First-principles data

## TiZr₂Pb₃O₉ in Cm, monoclinic, Bi(Pb) (7-fold site), 1 in 9
r²SCAN results
length of lattice vector a: 5.791 Å
lattice parameter b: 17.31 Å
c: 4.215 Å
mean dopant-site bond length (CN = 7): 2.535 Å
relative change in mean atomic volume: 0.401 %

## InAlNSb in P3m1
r²SCAN results
length of lattice vector a: 3.914 Å
c: 6.521 Å

## Al₂TaTi₃C₂ in P3m1, trigonal
r²SCAN results
length of lattice vector a: 3.052 Å
c: 13.81 Å

## Mo3S5Te, Se substituting for S (site 3 of 5) in a sheet, 1 in 15
r²SCAN results
length of lattice vector a: 3.251 Å
lattice parameter b: 16.81 Å
separation of the outermost nuclei along the surface normal: 3.693 Å
mean dopant-site bond length (CN = 3): 2.541 Å
ΔA_atom/A_atom: 0.412 %

## Bi₂PdLa in C2/m, monoclinic, Sn(Bi) (4-fold site), 1 in 16
GGA-PBEsol results
length of lattice vector a: 6.617 Å
lattice parameter b: 6.618 Å
c: 10.14 Å
mean dopant-site bond length (CN = 4): 2.667 Å
relative change in mean atomic volume: -0.236 %

## Al₂InScN₄ in C2/m, monoclinic, Cd(Al), 1 in 8
r²SCAN results
length of lattice vector a: 10.27 Å
lattice parameter b: 3.099 Å
c: 5.322 Å
mean dopant-site bond length (CN = 6): 2.273 Å
relative change in mean atomic volume: 3.128 %

## LaAsP in P2₁/c, monoclinic, Ge(As), 12.5% Ge
r²SCAN results
length of lattice vector a: 4.160 Å
lattice parameter b: 6.822 Å
c: 10.64 Å
mean dopant-site bond length (CN = 2): 2.459 Å
relative change in mean atomic volume: -0.353 %

## Zn₁₀Ni₂Sc in P1̄, triclinic, Ag(Ni), 1 in 4
r²SCAN results
length of lattice vector a: 5.043 Å
lattice parameter b: 6.596 Å
c: 6.596 Å
mean dopant-site bond length (CN = 10): 2.616 Å
relative change in mean atomic volume: 2.649 %

## BaCuP2O7 in P-1
HSE06 results
length of lattice vector a: 5.231 Å
lattice parameter b: 7.560 Å
c: 7.610 Å

## Cr₂Ta₂O₁₁ in R3̄m, rhombohedral
r2SCAN+rVV10 results
length of lattice vector a: 5.527 Å
c: 23.80 Å

## Au₃Y in Pmmn, orthorhombic
r²SCAN results
length of lattice vector a: 5.014 Å
lattice parameter b: 6.188 Å
c: 5.114 Å

## plutonium trihydride (PuH₃) in P6₃/mmc, hexagonal, C(H) (9-fold site), 5.56% C
GGA-PBEsol results
remark: not the ground state
length of lattice vector a: 3.687 Å
c: 6.465 Å
mean dopant-site bond length (CN = 9): 2.314 Å
relative change in mean atomic volume: -0.463 %

## In₃Ir₂TiZr₂ in Amm2, orthorhombic
r²SCAN results
length of lattice vector a: 3.204 Å
lattice parameter b: 12.97 Å
c: 7.452 Å
theoretical density: 10.29 g/cm^3
mean NN distance: 2.783 Å
minimum nearest-neighbour distance: 2.686 Å

## Ga₂Co₃Ca in P6/mmm, hexagonal
GGA-PBEsol results
length of lattice vector a: 5.130 Å
c: 3.798 Å

## ThPo₂Br₂ in C2/m, monoclinic
GGA-PBEsol results
length of lattice vector a: 7.231 Å
lattice parameter b: 14.30 Å
c: 7.447 Å

## orthorhombic Pt₃Si, As(Si), 1 in 8
r²SCAN results
length of lattice vector a: 5.684 Å
lattice parameter b: 7.580 Å
c: 5.567 Å
mean dopant-site bond length (CN = 6): 2.500 Å
relative change in mean atomic volume: 1.026 %

## α-KB3H8, Zn substituting for B (4-fold site), 8.33% Zn
GGA-PBEsol results
length of lattice vector a: 4.987 Å
lattice parameter b: 7.944 Å
c: 5.955 Å
mean dopant-site bond length (CN = 2): 1.595 Å
relative change in mean atomic volume: 3.608 %

## CrZrGe in P31m, trigonal
r²SCAN results
length of lattice vector a: 6.842 Å
c: 3.774 Å

## In2Ga3Al2P7 in R3m
HSE06 results
length of lattice vector a: 3.952 Å
c: 67.97 Å

## Fe15GaGe4 in P4/mmm
r²SCAN results
length of lattice vector a: 3.658 Å
c: 18.29 Å

## Al₄Ni₃Co₂Ti in P4mm, tetragonal, Pb(Al) (site 3 of 4), 1 in 16
r²SCAN results
length of lattice vector a: 2.850 Å
c: 14.93 Å
mean dopant-site bond length (CN = 8): 2.628 Å
relative change in mean atomic volume: 2.363 %

## copper(II) orthovanadate (Cu₃V₂O₈) in P2₁/c, monoclinic, Li(Cu) (site 2 of 2), 1 in 6
r²SCAN results
remark: not the ground state
length of lattice vector a: 6.209 Å
lattice parameter b: 7.913 Å
c: 6.404 Å
mean dopant-site bond length (CN = 4): 2.030 Å
relative change in mean atomic volume: -0.943 %

## Sn₄Zn₃CuBa₂ in C222, orthorhombic, Bi(Sn) (site 1 of 3), 1 in 12
r²SCAN results
length of lattice vector a: 6.718 Å
lattice parameter b: 6.719 Å
c: 11.21 Å
mean dopant-site bond length (CN = 4): 2.937 Å
relative change in mean atomic volume: 1.027 %

## A15 PtMo₃ in Pm3̄n, cubic, Li(Pt), 1 in 8
r²SCAN results
length of lattice vector a: 4.973 Å
mean dopant-site bond length (CN = 12): 2.736 Å
relative change in mean atomic volume: -0.679 %